GaAs, Zn at the Ga position paired with antisite Ga on the As sublattice, charge 0, spin 1/2, about Cs symmetry, nucleus: Ga with 1 Ga at 2.40 Å and 3 As at 2.44 to 2.49 Å, 2.4 Å from the atom with the most spin / r2SCAN on HSE06 geometries (remark: probably depends on the cell's size) / site spin magnetisation (Voronoi-cell integration) -0.002 electrons
chd adsorbed on Rh(111) precovered with 1.9 (Cp) per nm², 1.57 nm² cell, chd: 1,3-cyclohexadiene / r2SCAN+rVV10//rev-vdW-DF2 (remark: the same calculation in rev-vdW-DF2 missed its lab check on clean surfaces; the slab's lower magnetic state isn't used; the clean surface's cell may differ in width) / E$_{ads}$ − E$_{ads}$(clean surface), positive if weaker 0.26 eV
amorphous In-Zn oxide (In:Zn = 1:1), O atom (bonded to 2 In and 2 Zn; 3.98 Å from the defect) at interstitial H (charge -1; as H on metal; nearest metals In at 1.9 Å, In at 2.0 Å, In at 2.6 Å, In at 3.2 Å and In at 3.5 Å) / HSE06 on r2SCAN geometries (remark: such values missed their lab check; a learned potential made the glass; usually not the lowest form at this charge) / ¹⁷O NMR quadrupolar coupling parameter C_Q 1.47 MHz
amorphous indium gallium zinc oxide with an atomic ratio of In:Ga:Zn = 2:1:2, O atom (neighbours Zn at 1.95 Å (which has 4 O), Zn at 2.00 Å (4 O), Zn at 2.05 Å (5 O), In at 2.34 Å (5 O); 2.66 Å from the defect) at an O vacancy holding one H (charge -1; as H on metal; the missing O was bonded to 1 In, 1 Ga and 1 Zn; nearest metals Ga at 1.8 Å, Zn at 1.9 Å, Zn at 2.5 Å, In at 2.7 Å and Ga at 3.6 Å) / r2SCAN ΔSCF (remark: not checked against measurements; a learned potential made the glass; it may ionize in a larger cell; metals trap two of the electrons, and in HSE06 such forms are almost never as stable as charge +1; without the cell's charged background, about 0.2 eV higher per unit of positive charge) / O 1s binding energy relative to the average for oxygen in the defect-free film -0.66 eV
aqueous reaction C6H5F3Si (SMILES F[Si](F)(F)c1ccccc1) + H2O → SiF3(OH) + C6H6 (SMILES c1ccccc1), purely implicit solvation in pure water, undissociated molecules at 1 M / ωB97M-V/C-PCM//B3LYP-D4 (remark: checked against only a few measurements) / Δ$_{r}$G(25 °C) -105.0 kJ mol⁻¹
H-terminated Ge(001)-(2×1), reaction SnH4(g) + H* → SnH3* + H2(g) (exchange with a surface group; the two bonds swap partners) at a surface Sn atom next to Ge, 2.56 nm² surface cell / ωB97M-V//r2SCAN+rVV10 with a CCSD(T) cluster correction (remark: not checked against measurements) / barrier height referenced to the adsorbed state 1.65 eV / saddle-point energy relative to the separated reactants 1.34 eV / E$_{a}$,rev (from adsorbed products) 2.24 eV / energetic span of the reaction path, desorption included (largest rise from any state to a later one) 1.65 eV
amorphous indium gallium zinc oxide with an atomic ratio of In:Ga:Zn = 1:4:1, O atom (neighbours Ga at 1.83 Å (which has 4 O), Ga at 1.92 Å (5 O), Ga at 1.98 Å (5 O)), pristine, quenched model 1, 1 eV broadening, energies calibrated against the measured ZnO peak / LAK with a full core hole on r2SCAN geometries (remark: such values missed their lab check; a learned potential made the glass) / O K-edge XANES onset energy at σ = 0.25 Mb 532.45 eV / center of gravity of the O K-edge absorption from 528 to 548 eV 539.06 eV / energy of the 1st of 4 peaks in the oxygen K-edge X-ray absorption spectrum 535.0 eV / energy of the 2nd of 4 maxima in the oxygen K-edge X-ray absorption spectrum 538.3 eV / E$_{peak}$ (O K-edge absorption, peak 3 of 4) 542.2 eV / 4th peak energy in O K-XANES (of 4 peaks) 545.8 eV
single Mg adatom at a close-packed step on vicinal Al(100) / transition-state theory on PBEsol with r2SCAN+rVV10's prefactor (remark: the same calculation in r2SCAN+rVV10 missed its lab check on barriers) / per-path rate constant for interlayer hopping down the step at 25 °C 1200 s⁻¹ / per-path rate constant for interlayer hopping down the step at 100 °C 120000 s⁻¹ / per-path rate constant for interlayer hopping down the step at 250 °C 2.1e+07 s⁻¹ / per-path rate constant for interlayer hopping down the step at 400 °C 3.8e+08 s⁻¹
TiSi$_{2}$ [Cmcm], Au at the Si position, most stable of the symmetry-inequivalent sites, chemical-potential limits from the pure elements or the onset of spontaneous vacancies, other compounds neglected / optB86b-vdW on r2SCAN geometries (remark: not checked against measurements) / dissolution energy of Au from bulk Au (Ti-rich) -0.64 eV / dissolution energy of Au from bulk Au (Si-rich) 0.21 eV
hydrogenated amorphous silicon carbonitride (SiCN:H) with 21% H (modelled as Si46N32C26H28), reaction Si-N + HCl → Si-Cl + H-N of one molecule with one Si-N bond, at one 1.71 Å bond picked for a low transition state and as typical, with the attacked Si bonded to 1 H and 3 N, and the leaving N to 1 H and 2 Si at angles of 92° and 131° to the bond / PBE0-D3(BJ) on r2SCAN+rVV10 geometries (remark: the glass is a bond-switching model; this glass's gap and easiest reactions may be those of defects; the highest of 2 saddles; the attacked bond doesn't fully break) / calculated HOMO–LUMO gap of the transition-state cell at Γ 3.31 eV
clean Ir(111), C atom (in C5H7CuO2; bonded to H and 2 C) of the adsorbed product of the step Cu(acac)2 → Cu(acac)* + acac*, θ = 0.98 nm⁻² / RPBE ΔSCF on r2SCAN+rVV10 geometries (remark: not checked against measurements; the product may have lower forms; the hole is probably overscreened in this small cell; a charge-transfer final state, so the main line may lie higher) / C 1s BE shift from C with 4 bonded H neighbors in CH$_{4}$ vapor (WF of the adsorbate-free surface added) -1.57 eV
sinoite (Si$_{2}$N$_{2}$O), P at the Si position paired with B at the Si position, charge -1, spin 1/2, about C1 symmetry, nucleus: N with 1 P at 1.73 Å and 2 Si at 1.73 to 1.74 Å, 1.73 Å from the atom with the most spin / HSE06 (remark: this charge is never the stable one) / p-orbital spin population in the atom's PAW sphere 0.032 electrons